Calculations on a 6-atom Ni cluster on graphene (lowest form found, unreacted with the surface) with rev-vdW-DF2 (remark: the same calculation in r2SCAN+rVV10 missed its lab check) yield a binding energy per atom against isolated adatoms (positive if bound) of 1.30 eV, an energy to detach one atom as an isolated adatom of 1.76 eV, an energy per atom relative to the bulk metal of 2.03 eV, an energy to split into adsorbed clusters of 4 and 2 atoms of 2.32 eV and an energy to split into adsorbed clusters of 3 and 3 atoms of 2.42 eV.
With HSE06 on r2SCAN geometries, we obtain for an O atom (bonded to 1 Ga and 2 Zn; 3.07 Å from the defect) at an O vacancy holding one H (charge +1; as H on metal; the missing O was bonded to 2 Ga and 1 Zn; nearest metals Ga at 1.8 Å, Zn at 2.0 Å, Ga at 2.5 Å, Zn at 3.1 Å and Ga at 3.3 Å) in non-crystalline Ga-Zn oxide of metal composition Ga:Zn = 2:1 (remark: such values missed their lab check; a learned potential made the glass) a quadrupole coupling C_Q of ¹⁷O of 5.28 MHz.
Calculations on a single gas-phase pair of neutral Zr and Ru atoms (lowest electronic state found, head-on collision, by centre-of-mass energy) with scalar-relativistic r2SCAN (remark: not checked against measurements) yield a distance of closest approach (at 1000 eV) of 0.670 Å and a distance of closest approach (at 3000 eV) of 0.4753 Å.
With r2SCAN+rVV10//rev-vdW-DF2, we obtain for the reaction Mo((CH3)3CN)(NH2)* → Mo((CH3)3CNH)(NH)* on Mo/N-terminated β-Mo2N(001) (remark: this method puts whole depositions too far uphill; the program warned about an electronic state) a reaction energy (each species adsorbed separately) of 0.45 eV.
Calculations on an O atom (bonded to 2 Ga and 1 Zn; 3.02 Å from the defect) at an O vacancy holding two H (charge +2; as one H on metal and a hydroxyl; the missing O was bonded to 2 Ga and 1 Zn; nearest metals Ga at 1.9 Å, Ga at 2.0 Å, Zn at 2.9 Å, Ga at 3.3 Å and Ga at 3.3 Å) in In-Ga-Zn oxide (amorphous, 1:3:2 metal atomic ratio) with r2SCAN (remark: such values missed their lab check; a learned potential made the glass) yield a quadrupole coupling C_Q of ¹⁷O of 5.34 MHz and a field-gradient asymmetry η of 0.68.
With HSE06, we obtain for a B interstitial defect (B_i) in 4H-CSi (4H polytype, charge +2, spin 1/2, about C3v symmetry, nucleus: Si with 4 C at 1.87 to 2.02 Å, 3.67 Å from the atom with the most spin, mean of 3 alike) (remark: the isotropic part lacks core polarization) a principal ²⁹Si hyperfine value (smallest in size) of -19.3 MHz, a principal ²⁹Si hyperfine value (middle in size) of -19.9 MHz and a principal ²⁹Si hyperfine value (largest in size) of -27.0 MHz.
Calculations on a Br atom (bonded to Ti; accepting an H bond from O; one of 2 alike) of intact adsorbed TiBr4 on amorphous Al2O3 with 7.2 OH per nm² (coverage 0.90 per nm²) with PBEsol ΔSCF on r2SCAN+rVV10 geometries (remark: not checked against measurements; one small patch, and a learned potential made the glass; the surface is metastable, as it has a lower form; partly dissociated, with a bond stretched by over 18%; a bond of the surface opens) yield a core-level Br 3d5/2 binding-energy shift (relative to Br bonded to Ti in gaseous TiBr4) of -2.45 eV.
With r2SCAN with HSE06 band edges, we obtain for B on Ga's site in zinc-blende GaAs (F-43m) (in the growth that favours it most, with chemical potentials relative to the elements of -0.24 eV for B and -0.9 eV for Ga) (remark: not checked against measurements) a formation energy with Fermi level at valence band top (charge 0) of 1.07 eV and a formation energy with Fermi level in mid gap of 1.07 eV.
With LDA, we obtain for polar orthorhombic (Pca21) HfO2 with Mg on 3.12% of the cation sites and compensating vacancies on 1.56% of the O sites (stress-free, one quasi-random Hf31MgO63 cell, uniform polarization reversal with the polar and spacer layers swapping roles) (remark: not checked against measurements) an energy of the reversed state relative to the start, with the dopants left in place of 20.4 meV per formula unit and a spontaneous polarization (half the charge switched along c) of 53.8 μC/cm².
With rev-vdW-DF2, we obtain for Mo in place of one Ni atom 3.8 Å below the Ni-terminated δ-Ni2Si(100) surface (axes b < a < c) a height of Mo above the clean surface's top atoms of -3.42 Å, a displacement of Mo from the lattice site of 0.37 Å, a distance from Mo to the nearest Si of 2.41 Å, a distance from Mo to the nearest Ni of 2.60 Å, a Bader charge of Mo of 0.26 e and a largest displacement of a host atom of 0.43 Å.
With DD-PBE0 on HSE06 geometries, we obtain for Si on the Hf site (SiHf) in hafnon (HfO4Si) (charge -1, spin 1/2, about C1 symmetry) a net spin on all the Hf atoms of 0.01 electrons, a net spin on all the O atoms of 0.35 electrons and a net spin on all the Si atoms of 0.64 electrons.
Calculations on the Ruddlesden–Popper (RP) compound Sr4Ti3O10 ((001) film at -1% biaxial strain, space group Cmce, the ideal Ruddlesden-Popper cell's axes a ≤ b) with PBEsol (remark: not checked against measurements) yield a lattice constant a of 3.848 Å, a lattice constant b of 3.848 Å, a lattice constant c of 28.226 Å, a volume per formula unit of 208.94 Å³ and a mean bond angle at the anions that join octahedra of 174.5 degrees.
With PBEsol + non-self-consistent spin-orbit coupling on rescaled r2SCAN geometries, we obtain for a free-standing 1.83 nm thick (100) film of ZrN (Fm-3m) (8 atomic layers, 300 K, current along [011]) (remark: not checked against measurements) a ballistic conductance per width of 23.9 G₀/nm, a ballistic conductance per cross-sectional area of 1.02 ×10¹⁵ S/m², a ratio to the bulk's ballistic conductance per area of 0.892 and a ratio to the bulk's conductivity (at the same constant relaxation time) of 0.820.
With transition-state theory on rev-vdW-DF2//r2SCAN+rVV10, we obtain for the reaction [C2H3O2]* + Mo(C6H6)2 → [C2H3O2]Mo(C6H6)* + C6H6 at a full inhibitor layer of acetic acid (bound by AcOH → C2H3O2* + ½ H2; 5.6 per nm²) on clean TiN(100) surface (1.78 nm² cell, gas at 10 Pa) (remark: not checked against measurements; a structure isn't fully relaxed; from a constrained structure, not a true saddle; with estimated vibrations) a log10 of the reaction probability per collision (250 °C) of -36.8.
Calculations on the reaction O-H* + MoO2Cl2 → O-MoO2Cl* + HCl at a full inhibitor layer of trimethoxy(propyl)silane (bound by Si(nPr)(OMe)3 + H* → SiC5H13O2* + CH4O; 2.3 per nm²) on hydroxylated m-ZrO2(-111) surface (4.5 bridging OH/nm²) (1.33 nm² cell) with ωB97M-V//r2SCAN+rVV10 (remark: not checked against measurements; other bonds change too) yield a reaction energy (from the separated reactants to the adsorbed products) of 0.44 eV and a reaction energy (from the separated reactants to the separated products) of -0.36 eV.
Calculations on H2O2 adsorbed on CH3C-precovered Rh(111) with 6.0 CH3C per nm² (1.01 nm² cell) with rev-vdW-DF2 yield a shortest bond from adsorbate O to surface Rh of 2.33 Å, a O-H bond length within the adsorbate of 1.00 Å and a O-O bond length within the adsorbate of 1.49 Å.
With r2SCAN+rVV10//rev-vdW-DF2, we obtain for the loss of one O atom from adsorbed MoOCl4 to the Mo(110) surface, leaving MoCl4* and O* (remark: this method puts whole depositions too far uphill) a reaction energy (each species adsorbed separately) of -1.18 eV.
With r2SCAN, we obtain for the 11 O atoms (those within 4 Å of the defect) at interstitial H (charge -1; as H on metal; nearest metals In at 1.8 Å, In at 2.3 Å, Zn at 2.4 Å, Zn at 3.0 Å and Zn at 3.1 Å) in In-Ga-Zn oxide (amorphous, 2:1:1 metal atomic ratio) (remark: not checked against measurements; a learned potential made the glass; usually not the lowest form at this charge; without the cell's charged background, about 0.2 eV higher per unit of positive charge) a mean initial-state O 1s binding-energy shift (relative to the same atoms without the defect) of -0.15 eV.
With r2SCAN+rVV10, we obtain for MeCHO adsorbed on amorphous SiO2 with 4.1 Si-CH3 per nm² (coverage 0.69 per nm², intact) (remark: not checked against measurements; one small patch, and a learned potential made the glass; at best metastable, as a reacted form is lower in r2SCAN+rVV10) an adsorption energy (negative if bound) of -0.48 eV.
Calculations on an O atom (bonded to 1 In, 2 Ga and 1 Zn at 1.81 to 2.32 Å) in In-Ga-Zn oxide (amorphous, 1:3:6 metal atomic ratio) (defect-free, quenched sample 2) with LAK on r2SCAN geometries (remark: such values missed their lab check; a learned potential made the glass) yield a quadrupole coupling C_Q of ¹⁷O of -4.03 MHz.
Calculations on a 2-atom Bi cluster on Si(100)-(2×1):H with one H on each dimer atom (unreacted with the surface) with HSE06+D3(BJ)//r2SCAN+rVV10 (remark: the same calculation in r2SCAN+rVV10 missed its lab check) yield an energy of the heaped or upright form less the flat-lying form of -0.03 eV.
Calculations on interstitial Cu in amorphous Zr2Al2O7 (mean over cells' lowest sites) with DD-PBE0 on r2SCAN geometries (remark: not checked against measurements; a learned potential made the glass) yield a transition level above valence band (+2/+1) of 3.08 eV.
Calculations on aqueous [Cu(C2H7NO)(H2O)2]⁺ (T-shaped, singlet, ligand bound by 1 amine N, protonated at alcohol O; ligand, in any protonation state: ethanolamine) with ωB97M-V/SMD//B3LYP-D4 with no outer waters yield an intrinsic atomic orbital charge on Cu of 0.71 e, an intrinsic atomic orbital charge on the ethanolamine ligand of 0.22 e, a mean intrinsic atomic orbital charge per water ligand of 0.04 e and an intrinsic atomic orbital charge on the most positive H of 0.442 e.
With r2SCAN + a Boltzmann size-effect model, we obtain for Ti3SiC2 (P63/mmc) ((10-11) top surface, current in that plane and perpendicular to [-12-10], single crystal with fully diffuse surfaces) (remark: not checked against measurements; its bulk resistivity comes from a calculation that missed its lab check) a square-wire resistivity at 295 K (5 nm wide) of 44.4 μΩ cm, a square-wire resistivity at 295 K (10 nm wide) of 34.5 μΩ cm and a square-wire resistivity at 295 K (20 nm wide) of 29.1 μΩ cm.